Relaxed structures from a DFT study of the gas-phase protolysis MoOF4 + H2O2 → MoO(OOH)F3 + HF

They can include metastable forms and fragments. Learned potentials proposed many of the starting structures.

A free molecule (3 F, 1 H, 1 Mo and 3 O atoms, singlet), relaxed in ωB97X-D3(BJ):
8
pbc="F F F"
Mo -0.204 -0.644 0.047
F 1.456 -1.223 0.599
F -0.719 -0.865 1.807
F -1.644 0.538 -0.027
O -0.745 -1.907 -0.845
O 0.644 0.52 -1.183
O 0.926 1.433 -0.112
H 0.285 2.148 -0.286

The reactants' complex (4 F, 2 H, 1 Mo and 3 O atoms, singlet), relaxed in ωB97X-D3(BJ):
10
pbc="F F F"
Mo -0.489 -0.882 0.454
F -1.914 0.103 -0.201
F 0.105 -0.969 -1.318
F -0.783 -0.082 2.078
F 1.254 -1.178 0.941
O -1.162 -2.357 0.651
O 0.487 1.327 0.068
H -0.183 1.983 -0.186
O 1.445 1.425 -0.979
H 1.24 0.63 -1.509
